First-principles data

TlKS$_{2}$ (space group P$\bar{6}$m2, #187), with the lattice vectors of RbTlS$_{2}$ | r2SCAN | calculated band gap: 1.52 eV
hawleyite (CdS), (110)-plane biaxial strain: -1% | DD-PBE0 | calculated band gap: 2.10 eV [experimental value: unstrained CdS (sphalerite, F-43m): band gap 2.4 eV]
FeSr$_{3}$O (space group Pm$\bar{3}$m, #221) | PBEsol+SOC | calculated band gap: 0.00 eV
AlGaS$_{2}$Se (space group Cm, #8), ε_[010] = +1.2%, uniaxial | GW (G₀W₀@HSE06) | calculated band gap: 3.60 eV
GaAlPBi (space group P$\bar{4}$m2, #115) | PBEsol | calculated band gap: 0.00 eV
AlIn$_{4}$Sb$_{5}$ (space group R3m, #160) | HSE06 | calculated band gap: 0.61 eV
AuRbS$_{2}$ (space group Pmmm, #47), with the lattice vectors of KAuS$_{2}$ | BLYP | calculated band gap: 0.37 eV
MgAl2B2O7 (space group R32) | HSE06 | calculated band gap: 6.52 eV
Cd4SSeTe2 (space group R3m), -0.5% biaxial strain in the (0001) plane | mBEEF | calculated band gap: 0.62 eV
GaPt$_{6}$Hf (space group P4/mmm, #123) | HSE03 | calculated band gap: 0.00 eV
In2Al3As2Sb3 (space group R3m), -4.5% biaxial strain in the (0001) plane, other dimensions held | HSE06 | calculated band gap: 1.27 eV
Li3Y6Al2In (space group Immm) | r2SCAN | calculated band gap: 0.00 eV
B3PAsSb (space group P3m1), -1.5% biaxial strain in the (0001) plane | HSE06 | calculated band gap: 0.93 eV
kesterite-type SnZnCu$_{2}$S$_{4}$, (001)-plane biaxial strain: +1.2% | HSE06 | calculated band gap: 1.39 eV
BaW2Se6 (space group C2/m) | HISS+SOC | calculated band gap: 1.25 eV
Al$_{3}$ScN$_{4}$ (space group P3m1, #156) | MGGAC | calculated band gap: 3.54 eV
RhPt5 (space group Cmmm), -1.5% biaxial strain in the (010) plane | HSE06 | calculated band gap: 0.00 eV
Nb$_{2}$SrBa$_{2}$O$_{8}$ (space group R$\bar{3}$m, #166) | r2SCAN | calculated band gap: 5.09 eV
cubic intermetallic YMnCo4 (space group F-43m, cubic) | HSE06 | calculated band gap: 0.00 eV
TeAsCl (space group P6$_{3}$mc, #186), ε_[1$\bar{1}$00] = +1.2%, uniaxial | DD-RSH-CAM | calculated band gap: 1.71 eV
Pt$_{3}$PdS$_{4}$ (space group C2/m, #12) | HSE06 | calculated band gap: 0.00 eV
AlGaPbSe$_{4}$ (space group P4/nbm, #125) | PBEsol | calculated band gap: 0.95 eV
Pd$_{2}$WTi$_{3}$ (space group Cmmm, #65), 4.5 GPa | HSE06 | calculated band gap: 0.00 eV
Ga4CO4 (space group I-4) | B1WC | calculated band gap: 3.40 eV
CsLaS2 (space group R3m) | r2SCANh | calculated band gap: 3.59 eV
ZnCdSi2P3As (space group P1) | HSE06 | calculated band gap: 2.03 eV
Na2O (space group Fm-3m) | HSE06 | calculated band gap: 3.50 eV
ZrSc$_{4}$Ag (space group P4/mmm, #123) | HSE06 | calculated band gap: 0.00 eV
NaH$_{2}$N (space group Pmmn, #59) | HSEsol | calculated band gap: 3.35 eV
MoCaAsO$_{6}$ (space group P312, #149), with the lattice vectors of BaMoAsO$_{6}$ | r2SCAN | calculated band gap: 0.00 eV
MoBiN$_{3}$ (space group Cmcm, #63) | DD-r2SCANH | calculated band gap: 0.89 eV
AlSc$_{2}$YN$_{4}$ (space group R$\bar{3}$m, #166), 3 GPa | HSE06 | calculated band gap: 1.11 eV